| compound | system | functional | mean Co-Al bond length between added atoms and the substrate [Å] | mean Si-Al bond length between added atoms and the substrate [Å] |
|---|---|---|---|---|
| one aluminum atom per cell adsorbed on Si-terminated fluorite CoSi2(111) | as-cut spacing of 0.77 Å from the top layer to the (Co) layer below, A = 147 Å² per surface cell | DFT (r2SCAN) | 2.57 | 2.48 |